First-principles data

We ran LDA (VWN) on a Bi2Rh2Sr(100) slab (P21/m, no. 11) (9.6 Å slab) and found that its density of states within about 0.2 eV of the Fermi energy is 0.743 states/eV per atom.

We ran r2SCAN on a SrO3(010) slab (Aea2, no. 41) (12.9 Å slab) and found that its electron affinity is 1.8 eV.

When a neutral W-on-Ta antisite (site 1 of 2) in Ta2WMoS8 (P3m1) (48-atom cell) is calculated with rVV10, the density of states within about 0.4 eV of the Fermi energy is 0.319 states/eV per atom.

We ran HSEsol on a FeNb8(010) slab (Fmmm, no. 69) (9.7 Å slab) and found that its density of states within about 0.2 eV of the Fermi energy is 0.738 states/eV per atom.

We ran r2SCAN on an indium dopant on a germanium site (In_Ge) (site 1 of 2) in ZnBeGe2As4 (I-4, no. 82) (dopant: In, 10%) and found that its unit cell dimension a is 5.551 Å, its c-axis length is 11.07 Å, its ⟨dNN⟩ (dopant site, 4-fold coordination) is 2.601 Å and its relative change in volume per atom is 0.981 %.

When AgSb3Te4 (I4/mmm, no. 139) is calculated with HSE06, the volume per atom is 29 Å3/atom.

When a magnesium dopant on a platinum site (Mg_Pt) in fluorite-type Al2Pt (Fm-3m, no. 225) (1 out of 8) is calculated with LAK (remark: doubtful: it includes the strain energy of another functional's geometry), the substitution energy is 4.2 eV.

When a Ni5ZrB2(100) slab (Immm, no. 71) (5.1 Å slab) is calculated with HSE03, the WF is 4.4 eV.

When the (11-20) surface of CaScPt2Ga2 (P-3m1) (6.6 Å film) is calculated with PBEsol, the density of states within about 0.2 eV of the Fermi energy is 0.973 states/eV per atom.

When Ag substituting for In in InTe (Fm-3m) (1 in 16) is calculated with HSE06 (remark: doubtful: it includes the strain energy of another functional's geometry), the substitution energy is 0.1 eV.

We ran HSE06 on Ir8Rh2Co (C2/m) and found that its density of states within about 0.4 eV of the Fermi energy is 0.731 states/eV per atom, its spin polarisation near the Fermi level is 1.69 % and its maximum atom-resolved spin moment is 2.347 μB.

When a neutral Ga-on-P antisite (site 4 of 7) in Ga5Al2P7 (Cm) (42-atom cell) is calculated with PBEsol (remark: doubtful: the moment doesn't fit the electron count, so bands are partly filled on this k-mesh), the total magnetic moment per cell is 1.064 μB and the maximum atom-resolved spin moment is 0.136 μB.